Calculations on Li incorporated on the In sublattice (Li_In) in zinc-blende InAs [F-43m, #216] (defect charge of -2) with HSE yield a d_Li–As (4 nearest As) of 2.51 Å and a Li–As stretching force constant for the 4 nearest As neighbors of 2.4 eV/Å².
With HSE, we obtain for Li on Ga's site in zinc-blende GaAs [F-43m] (charge -2) (remark: from a small supercell, whose images affect the defect strongly) a d_Li–As (4 nearest As) of 2.41 Å and a Li–As stretching force constant for the 4 nearest As neighbors of 3.4 eV/Å².